Computed values

* Sc₂SbSe [P6̄m2]: r2SCAN meta-GGA unscreened intraband plasma energy 3.31 eV, lowest of the three principal unscreened plasma energies 3.14 eV, lowest plasmon frequency 17.12 eV, α_s (opaque sample) 62 %, T_vis of a 10 nm film 45 %, width of the hyperbolic frequency range 0.00 eV
* Y₂RhGe₃ [Pmm2]: r2SCAN meta-GGA unscreened intraband plasma energy 3.59 eV, lowest of the three principal unscreened plasma energies 2.89 eV, lowest plasmon frequency 15.43 eV, α_s (opaque sample) 45 %, T_vis of a 10 nm film 26 %, width of the hyperbolic frequency range 0.00 eV
* HgSb₂ [Cmcm]: r²SCAN+rVV10 unscreened intraband plasma energy 6.29 eV, lowest of the three principal unscreened plasma energies 3.50 eV, lowest plasmon frequency 13.16 eV, −ε′/ε″ (633 nm) 0.17, α_s (opaque sample) 27 %, T_vis of a 10 nm film 11 %
* TiRhIrCu [Pmmm]: r2SCAN meta-GGA unscreened intraband plasma energy 4.34 eV, lowest of the three principal unscreened plasma energies 3.32 eV, lowest plasmon frequency 23.07 eV, α_s (opaque sample) 37 %, T_vis of a 10 nm film 8 %, width of the hyperbolic frequency range 0.00 eV
* La₄GaSe₂S [P2/m]: r²SCAN+rVV10 unscreened intraband plasma energy 2.95 eV, lowest of the three principal unscreened plasma energies 2.73 eV, lowest plasmon frequency 11.40 eV, −ε′/ε″ (633 nm) 0.07, α_s (opaque sample) 57 %, T_vis of a 10 nm film 58 %
* Ti₃Ru₂Pd [P4/mmm]: r2SCAN meta-GGA unscreened intraband plasma energy 4.08 eV, lowest of the three principal unscreened plasma energies 4.01 eV, lowest plasmon frequency 10.95 eV, α_s (opaque sample) 44 %, T_vis of a 10 nm film 19 %, width of the hyperbolic frequency range 0.00 eV
* ScHfRuAl [P4mm]: r2SCAN meta-GGA unscreened intraband plasma energy 2.32 eV, lowest of the three principal unscreened plasma energies 1.97 eV, lowest plasmon frequency 14.02 eV, α_s (opaque sample) 45 %, T_vis of a 10 nm film 15 %, width of the hyperbolic frequency range 0.00 eV
* CaPtZnSi₂ [I4̄m2]: r2SCAN meta-GGA unscreened intraband plasma energy 5.08 eV, lowest plasmon frequency 15.87 eV, α_s (opaque sample) 46 %, T_vis of a 10 nm film 35 %, width of the hyperbolic frequency range 0.00 eV, interband ε_2 averaged over 800–2500 nm 22
* La₂Zn₅Sn [Cmcm]: r2SCAN meta-GGA unscreened intraband plasma energy 2.74 eV, lowest of the three principal unscreened plasma energies 1.97 eV, lowest plasmon frequency 12.70 eV, α_s (opaque sample) 43 %, T_vis of a 10 nm film 21 %, width of the hyperbolic frequency range 0.00 eV
* Ho [Fm-3m]: r2SCAN meta-GGA unscreened intraband plasma energy 4.50 eV, lowest plasmon frequency 6.72 eV, −ε′/ε″ (633 nm) 0.20, α_s (opaque sample) 41 %, T_vis of a 10 nm film 28 %, interband ε_2 averaged over 800–2500 nm 27
* Sc₄Cu₃Zn [Pmmm]: r2SCAN meta-GGA unscreened intraband plasma energy 4.84 eV, lowest of the three principal unscreened plasma energies 4.69 eV, lowest plasmon frequency 13.07 eV, −ε′/ε″ (633 nm) 0.15, α_s (opaque sample) 43 %, T_vis of a 10 nm film 46 %
* BaRh₂P₄ [I4/mmm]: r2SCAN meta-GGA unscreened intraband plasma energy 4.21 eV, lowest of the three principal unscreened plasma energies 3.45 eV, lowest plasmon frequency 14.48 eV, α_s (opaque sample) 49 %, T_vis of a 10 nm film 38 %, width of the hyperbolic frequency range 0.00 eV
* Rh₂AuBe₃ [P4/mmm]: r2SCAN meta-GGA unscreened intraband plasma energy 6.08 eV, lowest of the three principal unscreened plasma energies 4.87 eV, lowest plasmon frequency 20.94 eV, −ε′/ε″ (633 nm) 0.09, α_s (opaque sample) 37 %, T_vis of a 10 nm film 24 %
* PdSnSb [P2₁/c]: r2SCAN meta-GGA unscreened intraband plasma energy 2.68 eV, lowest of the three principal unscreened plasma energies 2.40 eV, lowest plasmon frequency 14.55 eV, α_s (opaque sample) 40 %, T_vis of a 10 nm film 15 %, width of the hyperbolic frequency range 0.00 eV
* ScMg₂Hf [P4mm]: r2SCAN meta-GGA unscreened intraband plasma energy 3.40 eV, lowest of the three principal unscreened plasma energies 1.87 eV, lowest plasmon frequency 13.24 eV, −ε′/ε″ (633 nm) 0.13, α_s (opaque sample) 37 %, T_vis of a 10 nm film 18 %
* TaNi₅Cu₂ [I4/mmm]: r2SCAN meta-GGA unscreened intraband plasma energy 3.06 eV, lowest of the three principal unscreened plasma energies 2.84 eV, lowest plasmon frequency 11.99 eV, −ε′/ε″ (633 nm) 0.22, α_s (opaque sample) 37 %, T_vis of a 10 nm film 15 %
* SrNiGa₃ [Cmcm]: r2SCAN meta-GGA unscreened intraband plasma energy 4.03 eV, lowest of the three principal unscreened plasma energies 3.74 eV, lowest plasmon frequency 12.75 eV, −ε′/ε″ (633 nm) 0.39, α_s (opaque sample) 38 %, T_vis of a 10 nm film 29 %
* Mg₂RuZn [Imm2]: r2SCAN meta-GGA unscreened intraband plasma energy 4.57 eV, lowest of the three principal unscreened plasma energies 3.74 eV, lowest plasmon frequency 13.64 eV, α_s (opaque sample) 48 %, T_vis of a 10 nm film 33 %, width of the hyperbolic frequency range 0.00 eV
* Sc₃OsO [Cmcm]: r2SCAN meta-GGA unscreened intraband plasma energy 2.47 eV, lowest of the three principal unscreened plasma energies 1.70 eV, lowest plasmon frequency 13.12 eV, α_s (opaque sample) 52 %, T_vis of a 10 nm film 27 %, width of the hyperbolic frequency range 0.00 eV
* FeCo₂Al₄ [I4/mmm]: r2SCAN meta-GGA unscreened intraband plasma energy 3.07 eV, lowest of the three principal unscreened plasma energies 2.79 eV, lowest plasmon frequency 18.36 eV, −ε′/ε″ (633 nm) 0.33, α_s (opaque sample) 43 %, T_vis of a 10 nm film 31 %
* MgRuGa [I4mm]: r2SCAN meta-GGA unscreened intraband plasma energy 4.21 eV, lowest of the three principal unscreened plasma energies 3.92 eV, lowest plasmon frequency 17.55 eV, α_s (opaque sample) 50 %, T_vis of a 10 nm film 28 %, width of the hyperbolic frequency range 0.00 eV
* Sr₂Mg₆Sn₃ [P6̄2m]: r2SCAN meta-GGA unscreened intraband plasma energy 2.43 eV, lowest of the three principal unscreened plasma energies 1.86 eV, lowest plasmon frequency 11.43 eV, α_s (opaque sample) 49 %, T_vis of a 10 nm film 19 %, width of the hyperbolic frequency range 0.00 eV
* La4PdIn3 [P4/mmm]: r2SCAN meta-GGA unscreened intraband plasma energy 3.56 eV, lowest of the three principal unscreened plasma energies 3.07 eV, lowest plasmon frequency 11.18 eV, −ε′/ε″ (633 nm) 0.10, α_s (opaque sample) 41 %, T_vis of a 10 nm film 23 %
* YOsB4 [Pbam]: r2SCAN meta-GGA unscreened intraband plasma energy 2.94 eV, lowest of the three principal unscreened plasma energies 2.64 eV, lowest plasmon frequency 21.30 eV, α_s (opaque sample) 56 %, T_vis of a 10 nm film 34 %, width of the hyperbolic frequency range 0.00 eV
* YHfCu₂Ga₂ [P6̄m2]: r2SCAN meta-GGA unscreened intraband plasma energy 3.53 eV, lowest of the three principal unscreened plasma energies 2.69 eV, lowest plasmon frequency 13.86 eV, −ε′/ε″ (633 nm) 0.11, α_s (opaque sample) 46 %, T_vis of a 10 nm film 34 %
* BaMg₂PdZn [P4/mmm]: r2SCAN meta-GGA unscreened intraband plasma energy 3.75 eV, lowest of the three principal unscreened plasma energies 3.66 eV, lowest plasmon frequency 9.74 eV, α_s (opaque sample) 51 %, T_vis of a 10 nm film 31 %, width of the hyperbolic frequency range 0.00 eV
* Zr2VAl [P4/mmm]: r2SCAN meta-GGA unscreened intraband plasma energy 3.22 eV, lowest of the three principal unscreened plasma energies 2.58 eV, lowest plasmon frequency 16.08 eV, α_s (opaque sample) 45 %, T_vis of a 10 nm film 17 %, width of the hyperbolic frequency range 0.00 eV
* Hf₂Ti₃N₄ [P3̄m1]: r2SCAN meta-GGA unscreened intraband plasma energy 4.07 eV, lowest of the three principal unscreened plasma energies 3.84 eV, lowest plasmon frequency 15.79 eV, −ε′/ε″ (633 nm) 0.52, α_s (opaque sample) 38 %, T_vis of a 10 nm film 40 %
* Ca2CoO4 [Immm]: r²SCAN+U unscreened intraband plasma energy 1.95 eV, lowest of the three principal unscreened plasma energies 0.38 eV, lowest plasmon frequency 1.66 eV, width of the transparent region above the plasmon frequency 0.00 eV, α_s (opaque sample) 69 %, T_vis of a 10 nm film 63 %
* Ti₃Mn [P4/mmm]: r2SCAN meta-GGA unscreened intraband plasma energy 3.48 eV, lowest of the three principal unscreened plasma energies 2.60 eV, lowest plasmon frequency 9.63 eV, α_s (opaque sample) 42 %, T_vis of a 10 nm film 17 %, width of the hyperbolic frequency range 0.00 eV
* La₂Pt₄AgSi₃ [P4̄m2]: r2SCAN meta-GGA unscreened intraband plasma energy 4.28 eV, lowest of the three principal unscreened plasma energies 2.92 eV, lowest plasmon frequency 14.79 eV, −ε′/ε″ (633 nm) 0.05, α_s (opaque sample) 44 %, T_vis of a 10 nm film 34 %
* ordered Ga₀.₂Al₀.₈ [I4/mmm]: r2SCAN meta-GGA unscreened intraband plasma energy 11.66 eV, lowest of the three principal unscreened plasma energies 11.50 eV, lowest plasmon frequency 15.30 eV, −ε′/ε″ (633 nm) 1.8, α_s (opaque sample) 9 %, T_vis of a 10 nm film 7 %